Simulation summary

| Formula | Symmetry | Method | Volume [Å³/atom] |
|---|---|---|---|
| ScLa2Zn3 | #123 | LDA | 22.0 |